Simulation summary

Crystal	System	Method	Remark	ΔE of the transition state vs. lone neutral DB, free H₂ and one hole at E_VBM(GaAs) [eV]	E_FS relative to isolated DB⁰ + H₂(g) + h⁺ at the GaAs VBM [eV]
As_2O≡Ga• centre near the interface of Al₂O₃ on Ga-terminated GaAs(001)	0.8 Å into the GaAs from interface 1, the upper cation-terminated (001) face of GaAs against Al2O3, total charge +1, reaction: Ga-H + H in a bond of the channel → bare Ga + H2	DFT-r2SCAN	one path at one site in one model; the bonds that change differ from those named; not checked against measurements	0.50	-0.53